Calculated properties

According to GGA-PBEsol, polar orthorhombic (Pca2_1) Hf₀.₅Zr₀.₅O₂, Gd on 3.12% of cation sites, Ga on 3.12% of cation sites, compensating O vacancies on 1.56% of O sites (stress-free, one quasi-random Hf15Zr15GdGaO63 cell, lowest unconstrained path found for polarization reversal in 32 formula units) (remark: not checked against measurements) has a polarisation switching barrier of 31.3 meV per formula unit.
At the LAK on r2SCAN geometries level, Si3Ge (P-4m2) with As on 2.08% of the Ge sites (2.5×10²⁰ cm⁻³) (ordered alloy, periodic array of neutral dopants, at the undoped r2SCAN lattice, no spin-orbit coupling) (remark: the same calculation in HSE06 missed its lab check) shows a calculated shift in bandgap energy from the undoped to the doped crystal (host-like band edges) of -0.043 eV.
According to DD-RSH-CAM + a hydrogenic model with r2SCAN's band mass, interstitial K in GaAs (remark: a lower state may be missing; spin-orbit coupling matters here, and is left out; this method missed its lab check) has a (+1/0) charge transition level above the VBM of 1.57 eV and a (+1/0) charge transition level below the CBM of 0.00 eV.
At the r2SCAN + Landauer transport level, the Σ9(221)[1-10] STGB in CsCl-type NiAl with Cl substituted for Al (1.35 solute atoms per nm²) (remark: this method missed its lab check on pure metals' clean boundaries; a lower structure may exist; may not be converged) shows an increase in resistance-area product over the clean boundary of 0.030 fΩ m², a Sharvin-corrected specific resistance of 1.14 fΩ m², a ⟨R⟩, average electron reflection probability of 54.8 % and a Landauer conductance per unit cross-sectional area of 0.4791 ×10¹⁵ S/m².